## As2 Cd1 Cu2 Sr1 (P-3m1, no. 164)
SCAN results
DOS near EF (about ±0.2 eV): 0.120 states/eV per atom

## Co3 Ge3 Pd1 Si1 (Cm, no. 8), -1.6% isotropic strain within the (100) plane
HISS results
DOS near EF (about ±0.2 eV): 0.208 states/eV per atom
elastic strain energy: 5.046 meV atom⁻¹
average in-plane stress (σxx + σyy)/2 (tensile > 0): -4.145 GPa

## Cd1 Cu2 Se3 Sn1 Te1 (Amm2, no. 38)
PET-OMAD-S (machine-learned potential) results
shear modulus (VRH average): 18.77 GPa
E_Hill: 50.65 GPa
max. Γ phonon freq. (computed cell): 219.3 1/cm
configurational energy (Cm ordering taken as zero): 6.303 meV atom⁻¹
Poisson's ratio (Voigt–Reuss–Hill average): 0.349
polycrystalline longitudinal elastic wave velocity vl: 3.701 km s⁻¹

## rocksalt gallium phosphide
WC results
DOS near EF (about ±0.2 eV): 0.534 states/eV per atom
mean Fermi speed: 8.397 10⁵ m/s

## cadmium bromide, freestanding sheet
DFT (PBEsol) results
calculated minimum direct band gap: 3.323 eV

## Ruddlesden-Popper strontium orthostannate (I4/mmm, no. 139), -3% strain applied along the [110] axis
DFT (r2SCAN) results
atomic volume: 15 Å3/atom

## Ir8 Mn1 Re1 (P4/m, no. 83), 120° spin spiral
DFT (PBEsol) results
net spin moment: 0.0 μB/atom

## CaRh2Sn7 (I4/mmm)
DFT (PBEsol) results
atomic volume: 23 Å3/atom

## Al2 Ni1 (I4/mcm, no. 140)
DFT (LDA) results
DOS near EF (about ±0.4 eV): 0.410 states/eV per atom

## Co2 Ir3 (Cmmm, no. 65)
BEEF-vdW results
DOS near EF (about ±0.2 eV): 1.114 states/eV per atom
electron spin polarization in an energy window around EF: -6.52 %
maximum site-projected spin moment: 1.715 μB

## C18H10Se2 (P21/c, no. 14)
DD-PBE0 results
calculated minimum direct band gap: 3.671 eV

## As1 O8 Sc2 V1 (Amm2, no. 38), fixed Sc2NbVO8 cell
hybrid DFT (HSE06) results
calculated band gap: 4.8 eV